First-principles data

bare Co(0001), surface Co atom (bonded to 9 Co, and to Cl of the adsorbate; 0.1 Å above the adsorbate-free surface's top heavy atom; one of 5 alike) beside the adsorbed product of the step MoO2Cl* → MoO2* + Cl* (earlier: MoO2Cl2 dissociates at its bond to Cl), coverage 1.19 per nm²; r2SCAN+rVV10 (remark: the product may have lower forms); shortest Co–Co bond length: 2.35 Å; longest Co–Co bond: 2.55 Å; Co–Cl(ads) bond length: 2.34 Å